{"formula": "Ca₂AlF₈", "case": "(100)-oriented film, about 13 Å thick (on the ordered crystal's own axes)", "xc": "HISS", "electron work function [eV]": 9.4}
{"formula": "tetragonal PtZn₃", "sg": "I4/mmm", "xc": "r2SCAN", "a [Å]": 3.745, "unit-cell edge length c [Å]": 7.943}